When ordered Hf0.5Ti1.5Cu (P4mm, tetragonal) is calculated with vdW-DF-cx, the density of electronic states g(E) within roughly 0.2 eV on either side of the Fermi level is 0.586 states/eV per atom.
We ran LDA on Pt2As (I4/mmm) and found that its density of electronic states g(E) within roughly 0.2 eV on either side of the Fermi level is 0.294 states/eV per atom and its average v_F is 8.312 10⁵ m/s.
We ran PBEsol on Co2TiSi (Fm-3m, cubic) and found that its density of electronic states g(E) within roughly 0.2 eV on either side of the Fermi level is 0.454 states/eV per atom, its average v_F is 2.445 10⁵ m/s, its DOS spin polarization near E_F is 18.16 % and its largest local magnetic moment (spin contribution) is 0.989 Bohr magnetons.
When MgLaCu2 (Fm-3m) (+3.6% biaxial strain in the (111) plane, other dimensions held) is calculated with PBEsol, the density of electronic states g(E) within roughly 0.2 eV on either side of the Fermi level is 0.778 states/eV per atom, the average v_F is 4.034 10⁵ m/s and the half-trace of the in-plane stress tensor (compression negative) is 4.057 GPa.
We ran TM on SnTi (P63/mmc, hexagonal) (lattice parameters set to TiGe values) and found that its density of electronic states g(E) within roughly 0.2 eV on either side of the Fermi level is 0.681 states/eV per atom and its average v_F is 2.930 10⁵ m/s.
When Mg5Y (Cmmm) is calculated with LDA, the density of electronic states g(E) within roughly 0.2 eV on either side of the Fermi level is 0.620 states/eV per atom.
We ran HSE06 on Sr2Au3Ga (Pmm2) and found that its density of electronic states g(E) within roughly 0.2 eV on either side of the Fermi level is 0.457 states/eV per atom.
We ran PBEsol on GaZr5 (P4/mmm, tetragonal) and found that its density of electronic states g(E) within roughly 0.2 eV on either side of the Fermi level is 1.099 states/eV per atom, its shear modulus (VRH average) is 32.08 GPa, its E_Hill is 87.16 GPa, its C11 is 153.5 GPa, its C12 is 57.66 GPa and its C13 is 94.39 GPa.
When MoTiP2 (P-3m1, trigonal) is calculated with LDA, the density of electronic states g(E) within roughly 0.2 eV on either side of the Fermi level is 0.493 states/eV per atom and the average v_F is 3.094 10⁵ m/s.
We ran PBEsol+SOC on AlGa2Ir3 (P4/mmm, tetragonal) and found that its density of electronic states g(E) within roughly 0.2 eV on either side of the Fermi level is 0.346 states/eV per atom.
When GaIn2BSb2P2 (Pmm2, orthorhombic) is calculated with r²SCAN-L, the density of electronic states g(E) within roughly 0.2 eV on either side of the Fermi level is 0.146 states/eV per atom.
We ran rev-vdW-DF2 on Hf2MoPd (P4/mmm) and found that its density of electronic states g(E) within roughly 0.2 eV on either side of the Fermi level is 0.666 states/eV per atom and its average v_F is 4.087 10⁵ m/s.
We ran r²SCAN+rVV10 on ordered Sr0.5Ca0.5Fe2Ge2 (Cmmm, orthorhombic) and found that its density of electronic states g(E) within roughly 0.2 eV on either side of the Fermi level is 0.444 states/eV per atom, its DOS spin polarization near E_F is 4.70 % and its largest local magnetic moment (spin contribution) is 2.796 Bohr magnetons.
When Ga2TiIn (P4/mmm, tetragonal) is calculated with MS-B86bl, the density of electronic states g(E) within roughly 0.2 eV on either side of the Fermi level is 0.573 states/eV per atom and the average v_F is 5.422 10⁵ m/s.
We ran SCAN on A15 PtCr3 (Pm-3n, cubic) and found that its density of electronic states g(E) within roughly 0.2 eV on either side of the Fermi level is 1.401 states/eV per atom.
We ran MS0 on AlPtFeMn (F-43m, cubic) and found that its density of electronic states g(E) within roughly 0.2 eV on either side of the Fermi level is 0.574 states/eV per atom, its average v_F is 2.060 10⁵ m/s, its DOS spin polarization near E_F is 96.16 % and its largest local magnetic moment (spin contribution) is 3.220 Bohr magnetons.